Simulation summary

Crystal & System & Theory & Remark & Greatest height of the film's O beyond its outermost cations [Å] \\
\hline
ferroelectric o-phase (Pca21) HfO₂ (111) layer between two grounded Ru (0001) contacts & 6 cation planes thick, hcp Ru strained to fit the film, abrupt single-domain model, polarization counted from cubic fluorite, with 1/2 O removed and 1/2 F added for each outermost cation at its top interface, polarized away from the top interface, at the interface that the polarization points away from & r²SCAN+rVV10 & not checked against measurements & 0.82 \\